Simulation summary

CsCeTe$_4$ (P4/nbm, No. 125) | r2SCAN+rVV10 | electron effective mass m* 1.70 m₀
Ba$_3$Fe$_2$MoO$_9$ (P-3m1, No. 164) | r2SCAN+U | electron effective mass m* 2.10 m₀
CaSc$_2$HfO$_6$ (R3, No. 146) | r²SCAN | electron effective mass m* 4.00 m₀
MgCdSe$_2$ (I-42d, No. 122) | r2SCAN+rVV10 | electron effective mass m* 0.18 m₀
LiAgCuF6 (C2/c) | r²SCAN | electron effective mass m* 3.10 m₀
Cd2PoSe (P-4m2) | r2SCAN+rVV10 | electron effective mass m* 0.04 m₀
GaRhCl$_6$ (C2, No. 5) | r2SCAN+rVV10 | electron effective mass m* 3.80 m₀
LiAgCaCl$_4$ (Imma, No. 74) | r²SCAN | electron effective mass m* 0.48 m₀
Ba$_2$SnBi$_2$ (Cmc2$_1$, No. 36) | r2SCAN+rVV10 | electron effective mass m* 0.33 m₀
FrTiBr$_3$ (C2/m, No. 12) | r2SCAN+U+rVV10 | electron effective mass m* 26.00 m₀
Na$_2$CaNpBr$_8$ (P2/m, No. 10) | r2SCAN+rVV10 | electron effective mass m* 15.00 m₀
LiCdScBr$_6$ (P-31c, No. 163) | r2SCAN+rVV10 | electron effective mass m* 4.70 m₀
LaThTaN$_4$ (I4mm, No. 107) | r²SCAN | electron effective mass m* 0.23 m₀
InOF (Pmmn, No. 59) | r2SCAN+rVV10 | electron effective mass m* 0.30 m₀
Gd2W3O12 (C2/c) | r²SCAN | electron effective mass m* 2.20 m₀
Cs$_3$Mg$_2$Cl$_7$ (I4/mmm, No. 139) | r2SCAN+rVV10 | electron effective mass m* 0.46 m₀